With Slack's formula on r2SCAN's elastic constants, we obtain for Zn2GeO4 (space group I-42d) a lattice thermal conductivity at 300 K by Slack's formula of 2.0 W/(m K). With Slack's formula on r2SCAN's elastic constants, we obtain for Fe2TiSi (space group Fm-3m) a lattice thermal conductivity at 300 K by Slack's formula of 93.6 W/(m K).